| crystal | space group | functional | V/N [Å3/atom] |
|---|---|---|---|
| triclinic rubidium lithium tin fluoride (RbLi2SnF8) | No. 2 | r2SCAN meta-GGA | 14.6 |
| cubic yttrium aluminum antimonide (Y4AlSb) | No. 216 | r2SCAN meta-GGA | 28.4 |